Q: What does r²SCAN, with a core hole give for CuAuS3 (space group C2/c) (element: Au)?
A: The mean Au 4f7/2 core-level binding energy from core-hole calculations is 84.32 eV and the range of Au 4f7/2 core-level binding energies across sites is 0.41 eV.